compound & symmetry & theory & E_f [eV atom⁻¹] \\
\hline
MgCuFeMo & P4mm & PBEsol & 0.3 \\